Calculated properties

[r²SCAN] silicon(IV) oxide (001) surface in P4₂/mnm, No. 136, rutile type, stepped cut, cell 5.92 Å × 5.92 Å, 16.0 Å slab, the Si atom lying 1.50 Å below the outermost atom (remark: may depend on the slab's thickness): Bader effective charge Q = 3.22 e, minimum Si-O distance = 1.606 Å
[r²SCAN] lithium fluoride (111) surface in Fm3̄m, No. 225, stepped cleavage, slab 16.1 Å thick, in-plane lattice vectors of 5.64 and 5.64 Å at 60° to each other, lithium atom 1.60 Å deeper than the top atom of one face (remark: a lower structure may be missing; may depend on the slab's thickness): Bader effective charge Q = 0.91 e, minimum Li-F distance = 1.856 Å
[r²SCAN] zinc monosulfide (0001) surface in P6₃mc, No. 186, wurtzite, 18.8 Å thick slab, stepped cleavage in a 7.62 × 7.62 Å surface cell with a 60° cell angle, S atom 0.11 Å beneath the topmost atom of one of the two surfaces (remark: may depend on the slab's thickness): Bader effective charge Q = -0.96 e, minimum S-Zn distance = 2.338 Å
[r²SCAN] titanium(IV) oxide (111) surface in P4₂/mnm, No. 136, rutile structure, 15.3 Å slab, stepped cleavage, 5.46 Å × 10.69 Å surface cell with γ = 102°, O atom 0.57 Å beneath the topmost atom (remark: may depend on the slab's thickness; the clean faces are a reconstruction, which may need heat to form): Bader effective charge Q = -1.02 e, minimum O-Ti distance = 1.799 Å
[r²SCAN] Ni₂Al₃ intermetallic in P3̄m1, No. 164, (101̄0) surface plane, D513 structure, 17.3 Å slab, cut between atomic planes 1.16 Å apart, with Al outermost on one side and Ni and Al on the other, reconstructed in a cell of 6.30 × 6.30 Å at 101°, on the side cut with Ni and Al outermost, for the Ni atom 1.10 Å below the outermost atom: Bader effective charge Q = -2.41 e, minimum Ni-Al distance = 2.347 Å
[r²SCAN] zirconium disilicide (010) surface in Cmcm, No. 63, C49 structure, axes c < a < b, 22.3 Å slab, with a stepped cut in a cell of 3.67 × 7.37 Å, on one of the slab's two faces, for the Zr atom 2.27 Å below the outermost atom: Bader effective charge Q = 1.41 e, minimum Zr-Si distance = 2.697 Å
[r²SCAN] lithium metaniobate (101̄1) surface in R3c, No. 161, stepped LiNbO₃-type slab (16.9 Å thick, 5.50 × 9.11 Å cell, 94° between cell vectors), one of its two surfaces, O at 0.65 Å depth below the top atom (remark: may depend on the slab's thickness; the slab may have begun to change phase, so it may depend on the thickness): Bader effective charge Q = -1.25 e, minimum O-Nb distance = 1.813 Å